| Compound | Symmetry | System | Functional | Remark | Result |
|---|---|---|---|---|---|
| cubic diamond (C) | - | single vacancy neighboring a single vacancy (Vac_C–Vac_C), net spin 1 μB at charge -1 and 0 μB at charge -2 | DD-r2SCAN | the spin is unsure; may be a broken-symmetry spin state; such values missed their lab check | vertical emission energy for recombination of a conduction band electron with the defect in charge state -1 2.28 eV; vertical optical transition energy for electron ionization at q = -2 2.47 eV; vertical optical emission energy, defect to valence band, charge -2 before capture 3.11 eV; E_abs for hole photoemission to the valence band from q = -1 (vertical) 3.30 eV |
| monoclinic HfO2 | P21/c | In on Hf's site next to Lu on Hf's site, net spin 1 μB at charge -1 and 0 μB at charge -2, in a metastable form at charge -2 | HISS | one charge is never the lowest (negative U); the pair isn't bound at some charges; such values missed their lab check | vertical emission energy for recombination of a conduction band electron with the defect in charge state -1 3.60 eV; vertical optical transition energy for electron ionization at q = -2 6.35 eV |
| HfSiO4 | I41/amd, No. 141 | Sb substituting for Hf (Sb_Hf), net spin 0 μB at charge +1 and 1 μB at charge 0 | DD-r2SCAN | one charge is never the lowest (negative U); such values missed their lab check | vertical emission energy for recombination of a conduction band electron with the defect in charge state +1 2.96 eV; vertical optical transition energy for electron ionization at q = 0 5.85 eV; vertical optical emission energy, defect to valence band, charge 0 before capture 2.73 eV; E_abs for hole photoemission to the valence band from q = +1 (vertical) 5.62 eV |
| bixbyite Y2O3 | - | Bi substituting for Y (Bi_Y), on the Y site with 6 O neighbours at a mean 2.28 Å, net spin 1 μB at charge -3 and 0 μB at charge -4 | DD-r2SCAN | one charge is never the lowest (negative U); it has rearranged away from the named sites; the same atoms are lower as another defect; the host also self-traps holes; such values missed their lab check | vertical optical emission energy, defect to valence band, charge -4 before capture 4.90 eV |
| AlN | - | C substituting for Al (C_Al), net spin 1 μB at charge 0 and 0 μB at charge -1 | HISS | such values missed their lab check | vertical emission energy for recombination of a conduction band electron with the defect in charge state 0 0.28 eV; vertical optical transition energy for electron ionization at q = -1 3.83 eV; vertical optical emission energy, defect to valence band, charge -1 before capture 2.79 eV; E_abs for hole photoemission to the valence band from q = 0 (vertical) 6.34 eV |
| GaP | - | Cu substituting for Ga (Cu_Ga), net spin 2 μB at charge 0 and 1 μB at charge -1 | DD-r2SCAN | such values missed their lab check | vertical emission energy for recombination of a conduction band electron with the defect in charge state 0 1.84 eV; vertical optical transition energy for electron ionization at q = -1 2.05 eV; vertical optical emission energy, defect to valence band, charge -1 before capture 0.31 eV; E_abs for hole photoemission to the valence band from q = 0 (vertical) 0.51 eV |
| HfZrO4 | Pc, No. 7 | native O interstitial (O_i), net spin 0 μB at charge 0 and 1 μB at charge -1 | DD-r2SCAN | a lower electronic state was found; one charge is never the lowest (negative U); the host also self-traps holes; such values missed their lab check | vertical optical emission energy, defect to valence band, charge -1 before capture 0.19 eV |
| hexagonal La2O3 | P-3m1, No. 164 | C substituting for La (C_La), net spin 1 μB at charge -2 and 2 μB at charge -3, in a metastable form at charge -2 | DD-r2SCAN | one charge is never the lowest (negative U); the same atoms are lower as another defect; such values missed their lab check | vertical emission energy for recombination of a conduction band electron with the defect in charge state -2 0.86 eV; vertical optical transition energy for electron ionization at q = -3 3.47 eV |
| bixbyite In2O3 | - | N substituting for O (N_O), net spin 1 μB at charge +2 and 0 μB at charge +1 | DD-r2SCAN | one charge is never the lowest (negative U); the host also self-traps holes; such values missed their lab check | vertical optical emission energy, defect to valence band, charge +1 before capture 0.77 eV; E_abs for hole photoemission to the valence band from q = +2 (vertical) 3.50 eV |
| 4H-SiC | - | Cl substituting for C neighboring interstitial F (Cl_C–F_i), on the hexagonal site of C, net spin 1 μB at charge +1 and 0 μB at charge 0 | HISS | such values missed their lab check | vertical emission energy for recombination of a conduction band electron with the defect in charge state +1 0.38 eV; vertical optical transition energy for electron ionization at q = 0 1.28 eV; vertical optical emission energy, defect to valence band, charge 0 before capture 2.40 eV; E_abs for hole photoemission to the valence band from q = +1 (vertical) 3.30 eV |
| beta-Ga2O3 | C2/m, No. 12 | S substituting for O (S_O), on the O site with 3 Ga neighbours at a mean 1.91 Å, net spin 1 μB at charge +3 and 0 μB at charge +2 | HSE06 | one charge is never the lowest (negative U); such energies were too low in their lab check | vertical emission energy for recombination of a conduction band electron with the defect in charge state +3 2.45 eV |
| GaN | - | Ge substituting for Ga neighboring a native N interstitial (Ge_Ga–N_i), net spin 2 μB at charge +2 and 1 μB at charge +1 | HSE06 | the pair isn't bound at some charges; such energies were too low in their lab check | vertical emission energy for recombination of a conduction band electron with the defect in charge state +2 1.20 eV; vertical optical transition energy for electron ionization at q = +1 2.86 eV; vertical optical emission energy, defect to valence band, charge +1 before capture 0.35 eV; E_abs for hole photoemission to the valence band from q = +2 (vertical) 2.02 eV |